Simulation summary

According to transition-state theory on rev-vdW-DF2//r2SCAN+rVV10, the reaction [C5H14NSi]* + MoCp2H2 → H* + [C5H14NSi]MoH(C5H5)2* (MoCp2H2 = bis(cyclopentadienyl)dihydridomolybdenum) at a full inhibitor layer of (dimethylamino)trimethylsilane (bound by SiMe3(NMe2) → SiC5H14N* + ½ H2; 2.0 per nm²) on bare (110) face of tungsten (1.48 nm² slab cell, gas phase at 10 Pa) (remark: not checked against measurements; a structure isn't fully relaxed; from a constrained structure, not a true saddle; the final products' energy is unknown; with estimated vibrations) has a common logarithm of the net per-site reaction rate in s⁻¹ at 150 °C, competition from other reactions ignored of -44.4, a common logarithm of the net per-site reaction rate in s⁻¹ at 250 °C, competition from other reactions ignored of -36.1 and a common logarithm of the net per-site reaction rate in s⁻¹ at 350 °C, competition from other reactions ignored of -30.5. According to ωB97M(2)//PBE0-D3(BJ), the gas-phase reaction InCl2(StBu) → InCl2 + StBu (remark: not checked against measurements) has a bond strength as the dissociation enthalpy at T = 298 K of 287.0 kJ mol⁻¹. According to PBEsol, fluorine at an interstitial site (F_i) in rhombohedral LaAlO3 (minimum-energy geometry along the jump path) (remark: rough, as the host's stress is far from linear; a rival form or path lies close; depends on the cell's size; not checked against measurements) has a defect relaxation volume in charge state -1 at EF = E_VBM of 13.4 Å3 and a relaxation volume in charge state -1 with the Fermi level at the conduction band minimum of 14.5 Å3. At the optB88-vdW//rev-vdW-DF2 level, the step in which surface-bound Al(N(CH3)2)3 and RhCl3 react to leave Al(N(CH3)2)3Cl and RhCl2 bound to the (110) face of RhAl terminated by aluminum and rhodium (remark: the same calculation in rev-vdW-DF2 missed its lab check; only an estimate, as no saddle converged) shows an energy barrier measured from the isolated adsorbed reactants of 0.42 eV. According to r2SCAN ΔSCF on r2SCAN+rVV10 geometries, a C atom (in C6H18N3Ti; bonded to 3 H and N; C-N 1.44 Å) of the adsorbed product of the step Ti(NMe2)4 → Ti(NMe2)3* + NMe2* on adsorbate-free Mo (110) facet (θ = 0.89 nm⁻²) (remark: not checked against measurements; the product may have lower forms) has an initial-state part of the C 1s shift (relative to C bonded to 3 H and N in gaseous Ti(NMe2)4, after adding the adsorbate-free surface's work function) of 1.25 eV. According to PBEsol ΔSCF on r2SCAN+rVV10 geometries, a Cl atom (bonded to In; accepting an H bond from O; one of 3 alike) of intact adsorbed InCl3 on hydroxylated α-Al2O3(0001) surface with 15.3 bridging OH groups per nm² (θ = 0.73 nm⁻²) (remark: not checked against measurements) has an EB(Cl 2p3/2) − EB(Cl 2p3/2, Cl bonded to In in InCl3 gas) of -3.45 eV. According to PBE0-D3(BJ)//ωB97X-D3(BJ), the gas-phase dissociative electron attachment e⁻ + GaMe2Et → GaMe2⁻ + C2H5 (remark: not checked against measurements) has a thermochemical threshold at 0 K of 2.00 eV. According to r²SCAN, interstitial O in beta-Si3N4 in P63/m has a nearest-neighbour O–N distance, charge state +1 of 1.34 angstrom, a nearest-neighbour O–Si distance, charge state -1 of 1.77 angstrom and a nearest-neighbour O–Si distance, charge state -2 of 1.76 angstrom. At the HSE06 on r2SCAN geometries level, GaN:Te (P63mc, [Te] = 2.7×10²¹ cm⁻³, 6.25% of N sites) (regularly spaced neutral dopants, constrained to the pristine r2SCAN cell, no SO coupling) (remark: not checked against measurements; its carriers are neither clearly free nor bound; the valence band edge is ill-defined) shows a dopant-induced energy shift of the lowest-lying state split from the valence-band edge of -0.313 eV, a SW of the lowest VBM sublevel of 65 %, a dopant-induced energy shift of the second-lowest-lying state split from the valence-band edge of 1.266 eV and a spectral weight of the second-lowest sublevel of the split valence band edge of 24 %. According to LC-ωPBE-D3(BJ)/SMD//B3LYP-D4, the aqueous cleavage of the Si-O bond of Si(OH)2-O in the ring Si(OH)2O(SiH2O)4 (a cluster model of SiO2) by acid hydrolysis with H3O⁺ (3 additional explicit H₂O, etchant at 1 mol L⁻¹, associative reaction path) (remark: this method missed its lab check; probably too high, as the hydronium must stay beside the bond) has a Gibbs free energy barrier at 25 °C (largest rise from the reactants or any preceding minimum) of 84.2 kJ mol⁻¹ and a log10 of the pseudo-first-order Eyring rate constant per bond in s⁻¹ at 25 °C and 1 mol/L etchant of -2.0. At the rev-vdW-DF2 level, CH3CH(CH3)NCHCNC(CH3)CH3* + O* → CH3CH(CH3)NCHCNC(CH2)CH3* + OH* on Ni(111) shows a d(C–H) at the transition state for the bond being cleaved of 1.49 angstrom, a transition-state H–O distance for the bond being formed of 1.16 angstrom, a magnitude of the TS imaginary frequency with the slab atoms held fixed of 1112 1/cm, a net Bader charge on the adsorbate in the activated complex of -1.35 e and an E_ZPE(TS) − E_ZPE(IS) of -0.15 eV. According to r2SCAN + spin-orbit coupling + Boltzmann transport with a constant mean free path, ZrBi2 in Pnnm (r2SCAN structure, axes c < a < b) (remark: not checked against measurements; without dispersion, so weakly bound layers or chains may lie too far apart) has a three-axis average of the transverse orbital MR at a field-mean free path product of 100 T nm of 3.3 %, a three-axis average of the transverse orbital MR at a field-mean free path product of 1000 T nm of 93 %, an orbital contribution to the longitudinal magnetoresistance at Bλ = 100 T nm, averaged over x, y and z of 0.81 % and an orbital contribution to the longitudinal magnetoresistance at Bλ = 1000 T nm, averaged over x, y and z of 8.3 %.